According to PBEsol on HSE06 geometries, C on O's site next to C on O's site in α-Al2O3 (R-3c) (charge -1, spin 1/2, about C1 symmetry, nucleus: Al with 5 O at 1.85 to 2.05 Å and 1 C at 1.94 Å, 1.94 Å from the atom with the most spin) (remark: the isotropic part lacks core polarization) has a ²⁷Al isotropic hyperfine coupling constant of -14.0 MHz and a b(²⁷Al) = (A_∥ − A_iso)/2 of 2.04 MHz.
At the DD-PBE0 on HSE06 geometries level, the (Hf(Al) + Hf(Al)) complex in wurtzite AlN (#186) (charge 0, spin 1, about Cs symmetry, nucleus: Al with 4 N at 1.80 to 1.90 Å, 3.28 Å from the atom with the most spin) (remark: the ground state is unsure; the isotropic part lacks core polarization) shows a ²⁷Al isotropic hyperfine coupling constant of 36.2 MHz and a b(²⁷Al) = (A_∥ − A_iso)/2 of 2.04 MHz.